DFT results

| formula | symmetry | case | method | remark | result |
|---|---|---|---|---|---|
| the reaction CH3CH* → CH3* + CH* on Si-terminated Mo5Si3(110) | - | - | r²SCAN+rVV10//rev-vdW-DF2 | the same calculation in rev-vdW-DF2 missed its lab check | transition-state energy relative to the adsorbed reactant 1.79 eV |
| dicobalt hexacarbonyl tert-butylacetylene adsorbed on β-Si3N4(0001) with 6.0 F and 6.0 NH per nm² | - | molecular adsorption, coverage 0.67 nm⁻² | ωB97M-V//r²SCAN+rVV10 | not checked against measurements | E_ads (negative for stable adsorption) -0.95 eV |
| gas-phase reaction AlH2(NiPr2) → AlH + HNiPr2 | - | - | ωB97M-V//PBE0-D3(BJ) | not checked against measurements; the program warned about an electronic state | ΔH^‡(298 K), single step 278.0 kJ/mol; one-step free-energy barrier, ΔG‡, at T = 298 K and p = 1 bar 278 kJ/mol; one-step free-energy barrier, ΔG‡, at T = 500 K and p = 1 bar 278 kJ/mol; one-step free-energy barrier, ΔG‡, at T = 700 K and p = 1 bar 279 kJ/mol |
| gaseous Ga(iPr)2⁺ | - | singlet, cation of: diisopropylgallium | ωB97X-D3(BJ) | - | centre-to-ligand Ga–C distance 1.944 Å; θ(C–Ga–C) 180 deg |
| bare Cu(111) | - | reaction Hf(NO3)4 → HfN4O12* (with its ring open) at a full inhibitor layer of aniline (bound by aniline → C6H6N* + ½ H2; 5.4 per nm²), less one molecule per cell,, 1.48 nm² cell, gas at 10 Pa | transition-state theory on rev-vdW-DF2//r²SCAN+rVV10 | not checked against measurements; from a constrained structure, not a true saddle; the top may be a constrained point on the way into the layer; with estimated vibrations | Arrhenius activation energy of the surface reaction starting from the adsorbed state at 250 °C 2.10 eV; log10[k(250 °C)/s⁻¹] for the adsorbed precursor state reacting -6.9; log10 of the backward rate constant (s⁻¹) at 250 °C -1.7; log10 of the site-normalized forward reaction rate in s⁻¹ at 250 °C, treating the reaction as irreversible -17.2 |
| monoclinic P21/c HfO2 with 6.25% cation-site Pr doping and 1.56% of O sites vacant for charge compensation | - | stress-free, Hf30Pr2O63 SQS supercell, one configuration | r²SCAN+rVV10 | - | average transverse effective charge Z*T of Pr 4.16 e; average transverse effective charge Z*T of Hf 5.11 e; average transverse effective charge Z*T of O -2.57 e |
| monoclinic ZrO2 | - | substitutional La impurity at the Zr site (LaZr) | DD-RSH-CAM | less sure for a partly filled d or f shell; this method missed its lab check | (+/−) CTL above the VBM 1.62 eV; (+/−) CTL below the CBM 4.67 eV |
| hydroxylated α-Al2O3(0001) slab carrying 15.3 bridging OH groups per square nanometer of surface | - | surface O atom (bonded to Al, and to Mo of the adsorbate; 0.6 Å above the adsorbate-free surface's top heavy atom) beside the adsorbed product of the step O-H* + MoCl5 → O-MoCl4* + HCl, surface coverage 0.73 nm⁻² | r²SCAN ΔSCF on r²SCAN+rVV10 geometries | its lab check passed, but had no case like this; the product may have lower forms | O 1s XPS binding energy referred to the vacuum level of the surface before adsorption and calibrated to a single measured peak 536.04 eV; O 1s relative binding energy (substrate line set to zero) 1.80 eV; O 1s initial-state shift vs. the substrate line 2.85 eV; final-state contribution to the O 1s core-level shift relative to the substrate peak -1.05 eV |
| HfO2(001) (monoclinic, hydroxylated, bridging OH at 7.6 nm⁻²) | - | Cl atom (bonded to Hf of the surface; accepting an H bond from O) of reacted SiMe3Cl (split into C3H9Si (on O) and Cl (on Hf)), surface coverage 0.95 nm⁻² | HSE06 ΔSCF on r²SCAN+rVV10 geometries | not checked against measurements; other products may be lower | Cl 2p3/2 BE shift (ref. Si-bonded Cl in TMCS gas) -2.49 eV |
| 4H-SiC | P6_3mc, #186 | substitutional O impurity at the C site neighboring a Si-site vacancy (OC–VSi), 4H phase, 0 charge state, spin-1 state, on the C h site and the Si k site, near-Cs symmetry | DD-PBE0 on HSE06 geometries | such values missed their lab check; not corrected for spin contamination | spin-spin contribution to the zero-field splitting D 1724 MHz; unsigned ZFS E value (electron spin dipolar term only) 244 MHz |
| (2×1)-reconstructed Si(100) surface with each dimer atom capped by one Cl | - | F atom (bonded to Si of the surface; F-surface Si 1.64 Å) of reacted F2 (split into 2 × F (on Si)), surface coverage 0.85 nm⁻² | HSE06 ΔSCF on r²SCAN+rVV10 geometries | not checked against measurements; other products may be lower | F 1s CLS vs. F-bonded F in gas-phase F2 -5.00 eV |
| RhAl | Pm-3m, #221 | freestanding 1.05 nm thick membrane with (110) surface orientation, made, 5 ML thick | PBEsol on rescaled r²SCAN geometries | - | N(EF) 0.330 states/(eV atom) |